Calculated properties

Compound, Symmetry, Method, Remark, Result, measured
GGG (Gd3Ga5O12), -, r²SCAN, -, modulus of rigidity (G) 86.5 GPa; Young modulus 223 GPa; Poisson ratio 0.29; volumetric mass density 7.10 g/cc; B 173 GPa; elastic anisotropy (universal index) 0.00, "shear modulus 88 GPa (garnet, single crystal, average from measured elastic constants, Brillouin scattering), Young's modulus 222 GPa (garnet), Poisson's ratio 0.28 (garnet, single crystal, average from measured elastic constants, Brillouin scattering), density 7.1 g/cm³, bulk modulus 173.02 GPa (garnet, single crystal, 293 K, Hill average of single-crystal constants, adiabatic, ultrasonic pulse)"
LaCoSi3 (lanthanum cobalt silicide), "Cmmm, #65", r²SCAN, -, Fermi-level DOS projected onto La 5d orbitals (per eV per La atom) 0.47; Fermi-level DOS projected onto La 4f orbitals (per eV per La atom) 0.053; Fermi-level DOS projected onto Co 3d orbitals (per eV per Co atom) 0.90; Fermi-level DOS projected onto Si 3p orbitals (per eV per Si atom) 0.20, -
C8H7BaNO5, P-1, r²SCAN+rVV10, -, stiffness coefficient c44 20.2 GPa; stiffness coefficient c55 8.8 GPa; stiffness coefficient c66 10.6 GPa; stiffness coefficient c14 -0.9 GPa; stiffness coefficient c15 0.9 GPa; stiffness coefficient c16 -1.8 GPa, -
CsLaCdTe3 (cesium lanthanum cadmium telluride), "Cmcm, #63", r²SCAN+rVV10, -, avg. Bader vol. (Cs) 40.0 Å^3; avg. Bader vol. (La) 23.4 Å^3; avg. Bader vol. (Cd) 23.1 Å^3; avg. Bader vol. (Te) 49.8 Å^3, -
C18H17ClN2O2, "P-1, #2", r²SCAN+rVV10, -, V/N 9.3 Å^3/atom, -
Rb2LaNb2O7Cl, P4/mmm, r²SCAN, -, 4d-projected electron count per Nb site in the occupied bands 2.5; barycentre of the filled part of the Nb 4d band referenced to the valence band edge E_v -3.84 eV; 2p-projected electron count per O site in the occupied bands 4.9; barycentre of the filled part of the O 2p band referenced to the valence band edge E_v -2.37 eV; 3p-projected electron count per Cl site in the occupied bands 5.8; barycentre of the filled part of the Cl 3p band referenced to the valence band edge E_v -0.56 eV, -
Cr-Ir compound Cr5Ir, "Cmmm, #65", r²SCAN, -, Cr-projected spin moment magnitude from a calculation with spin-orbit coupling 2.62 μB; Ir-projected spin moment magnitude from a calculation with spin-orbit coupling 0.16 μB; total m_s (with SOC) 3.06 μB per formula unit, -
Fe2Ge3, R-3c, r²SCAN, -, worst-axis ρ_0λ 70.4 ×10⁻¹⁶ Ω m², -
Sc5Bi3N, P63/mcm, r²SCAN, "metallic, and in good metals electrons carry most of the heat", bulk modulus divided by modulus of rigidity 1.88; speed of sound (longitudinal) 4.03 km s⁻¹; sound velocity v_T (shear mode) 2.25 km s⁻¹; mean sound velocity v_m 2.51 km s⁻¹; Debye temperature θ_D 269 K; minimum lattice contribution to the thermal conductivity 0.62 W m-1 K-1, -
MgTiSiO5, "P1, #1", r²SCAN, -, electron effective mass m* 4.70 m₀, -
La-Rh-Sn compound La2Rh2Sn, "C2/c, #15", r²SCAN, -, stiffness coefficient c11 124 GPa; stiffness coefficient c12 80.1 GPa; stiffness coefficient c13 70.4 GPa; stiffness coefficient c22 115 GPa; stiffness coefficient c23 82.3 GPa; stiffness coefficient c33 122 GPa, -
AuNb4Te8 (gold niobium telluride), "R-3m, #166", r²SCAN+rVV10, -, 5d-projected electron count per Au site in the occupied bands 9.8; occupied Au 5d band center relative to the Fermi level -3.99 eV; 4d-projected electron count per Nb site in the occupied bands 4.3; occupied Nb 4d band center relative to the Fermi level -2.52 eV; 5s-projected electron count per Te site in the occupied bands 1.8; occupied Te 5s band center relative to the Fermi level -11.59 eV, -
Sb4(P2Se6)3, "P2_1/c, #14", r²SCAN+rVV10, -, calculated band-gap energy 1.65 eV, -
Sr2PdTiO6 (strontium palladium titanium oxide), "P2_1/c, #14", r²SCAN shifted to the HSE06 gap, -, calculated absorption onset relative to the band gap 0.10 eV; direct absorption edge (α = 10 μm⁻¹) 2.96 eV; direct absorption coefficient at 589 nm 0.00 per μm; η_max of an ideal 0.5 μm thick solar cell (direct transitions only) 13.0 %, -
TlGaSiF6, "P3m1, #156", r²SCAN, -, splitting of the top two valence bands 0.79 eV, -
Sr-Mg-Pd-Zn compound Sr2MgPd3Zn4, "P-4m2, #115", r²SCAN, -, worst-axis ρ_0λ 17.9 ×10⁻¹⁶ Ω m², -
Ag2Hf(PO4)2, "P-3, #147", r²SCAN, -, stiffness coefficient c15 2.4 GPa, -
Sc-Ru-Zn compound Sc3RuZn2, "Cmmm, #65", r²SCAN, -, 3d-projected electron count per Sc site in the occupied bands 2.0; occupied Sc 3d band center relative to the Fermi level -1.77 eV; 4d-projected electron count per Ru site in the occupied bands 7.6; occupied Ru 4d band center relative to the Fermi level -2.11 eV; 3d-projected electron count per Zn site in the occupied bands 9.9; occupied Zn 3d band center relative to the Fermi level -7.27 eV, -
Ba3Zn4Si2 (barium zinc silicide), "C2/m, #12", r²SCAN, -, V/N 27.4 Å^3/atom, -
La-Ir-Pt-Ga compound LaIrPtGa5, "Imm2, #44", r²SCAN, -, calculated band-gap energy (incl. SOC) 0.00 eV, -
perovskite-type LaRh3B, -, r²SCAN, -, ε′(633 nm) 12; ε_2 at 633 nm 29, -
LaOs2Si2 (lanthanum osmium silicide), "I4/mmm, #139", r²SCAN, -, CIELAB lightness 68; CIELAB a* -4; b* value -1; C*_ab 4, -
Ba-Rh-Cu compound Ba3RhCu, "P2_1/m, #11", r²SCAN, -, ε′(633 nm) 0.99; ε_2 at 633 nm 15, -
Gd2Fe3Si5 (gadolinium iron silicide), "P4/mnc, #128", r²SCAN, -, 3p-projected electron count per Si site in the occupied bands 2.8; occupied Si 3p band center relative to the Fermi level -3.93 eV, -
Ba2LaUS6 (barium lanthanum uranium sulfide), "P2_1/c, #14", r²SCAN+rVV10 shifted to the HSE06 gap, -, refractive index in the long-wavelength limit 2.32; optical permittivity ε_opt 5.38; n at 589 nm 2.45; long-wavelength Δn 0.016; 589 nm birefringence 0.020; direct absorption edge (α = 1 μm⁻¹) 3.31 eV, -
Mg-Co-In compound Mg2Co2In, "Immm, #71", r²SCAN, -, worst-axis ρ_0λ 144 ×10⁻¹⁶ Ω m², -
monoclinic brownmillerite Ca2Co2O5, "P2/c, #13", r²SCAN+U shifted to the HSE06 gap, -, refractive index in the long-wavelength limit 2.17; optical permittivity ε_opt 4.72; n at 589 nm 2.33; long-wavelength Δn 0.039; 589 nm birefringence 0.007; direct absorption edge (α = 1 μm⁻¹) 2.48 eV, -
Au3In3Sb (gold indium antimonide), "R-3, #148", r²SCAN, -, In-site V_zz 9.97 ×10²¹ V/m²; (V_xx − V_yy)/V_zz at the In site 0.52; absolute value of the nuclear quadrupole coupling constant of indium 186 MHz; highest zero-field quadrupole resonance frequency of the In nuclei 30.3 MHz; Sb-site V_zz -14.1 ×10²¹ V/m²; (V_xx − V_yy)/V_zz at the Sb site 0.00, -
Li2SrPuBr8, P-1, r²SCAN+rVV10, -, N_v at 300 K 1.5e+20 per cm³; energy separation to the next valence band of the same spin 0.03 eV; energy separation between the spin-up and spin-down valence-band maxima 0.10 eV, -
Hf-Mn-Ru compound HfMnRu2, "P4/mmm, #123", r²SCAN, -, electronic DOS at the Fermi energy 0.45 per eV per atom, -
Ag-Au-Zn compound AgAu2Zn6, "C2/m, #12", r²SCAN, elastically unstable, stiffness coefficient c11 172 GPa; stiffness coefficient c12 95.7 GPa; stiffness coefficient c13 74.2 GPa; stiffness coefficient c22 135 GPa; stiffness coefficient c23 84.3 GPa; stiffness coefficient c33 184 GPa, -
Sc-Cu-Sn compound Sc2Cu2Sn, "Cmmm, #65", r²SCAN, -, optical absorption per unit volume of a small spherical particle in water between 400 and 700 nm 18 μm²/μm³; optical absorption per unit volume of a small spherical particle in water between 700 and 1350 nm 6.5 μm²/μm³, -